| Compound | Space group | System | Method | Remark | Result |
|---|---|---|---|---|---|
| Hf2TaWCr8 | P-4m2 | - | DFT-LDA | - | density of states within about 0.4 eV of the Fermi level 0.933 states/eV per atom |
| ordered Hf0.75Zr0.25PdGe | Cm | +0.5% [100] uniaxial strain | r²SCAN | - | density of states within about 0.4 eV of the Fermi level 0.241 states/eV per atom; energy relative to the unstrained cell 0.221 meV/atom; uniaxial stress, positive in tension 0.819 GPa |
| La3CdO4 | Pm-3m | - | LDA+U | - | density of states within about 0.4 eV of the Fermi level 0.361 states/eV per atom |
| MoTe2 | P21/m | at 1 GPa | rev-vdW-DF2 | - | density of states within about 0.4 eV of the Fermi level 0.389 states/eV per atom |
| MnFe4Co2Pd | I4/mmm | - | HSE | - | density of states within about 0.4 eV of the Fermi level 0.363 states/eV per atom; spin polarisation near the Fermi level -28.66 %; largest spin moment on one atom 3.607 μB |
| In3N2Sb | P31m | -1% [0001] uniaxial strain | GGA-PBEsol | - | density of states within about 0.4 eV of the Fermi level 0.219 states/eV per atom; energy relative to the unstrained cell 0.645 meV/atom; uniaxial stress, positive in tension -1.084 GPa |
| RuCo2Ni2Si10 | R3m | (0001) plane strained biaxially by -1.2% | HSE | - | density of states within about 0.4 eV of the Fermi level 0.198 states/eV per atom |
| Sc2Pt8As | P4/mmm | - | DFT-LDA | - | density of states within about 0.4 eV of the Fermi level 0.410 states/eV per atom |
| CrAsSiO | Pmmn | up-up-down-down spin configuration | PBEsol+SOC | - | density of states within about 0.4 eV of the Fermi level 0.304 states/eV per atom; largest spin moment on one atom 3.331 μB; largest orbital moment on one atom, in size 0.019 μB; energy relative to the parallel start -56.92 meV per Cr atom |
| SrCoPdO6 | P-31m | +2% [0001] uniaxial strain | r²SCAN | doubtful | density of states within about 0.4 eV of the Fermi level 0.471 states/eV per atom; spin polarisation near the Fermi level -0.07 %; energy relative to the unstrained cell -6.416 meV/atom |
| SiNi3Ge2 | P3m1 | - | optPBE-vdW | - | density of states within about 0.4 eV of the Fermi level 0.444 states/eV per atom |
| In2Ga2ZnCuO8 | Pm | +2% uniaxial strain along [010] | DFT-LDA | - | density of states within about 0.4 eV of the Fermi level 0.170 states/eV per atom; spin polarisation near the Fermi level -69.47 %; largest spin moment on one atom 0.579 μB |